Simulation summary

Li2Mn5O16P4 (space group P-1) by r2SCAN+U => mean Bader charge (Li) 0.92 e, mean Bader charge (Mn) 1.59 e, mean Bader charge (P) 3.87 e, mean Bader charge (O) -1.58 e
Pt2RhSb (space group P4/mmm) by DFT-r2SCAN => electrons per atom (filled shells, Pt 5d) 9.0, band centre from the Fermi level (filled shells, Pt 5d) -3.78 eV, electrons per atom (filled shells, Rh 4d) 8.4, band centre from the Fermi level (filled shells, Rh 4d) -2.69 eV, electrons per atom (filled shells, Sb 5s) 1.6, band centre from the Fermi level (filled shells, Sb 5s) -10.74 eV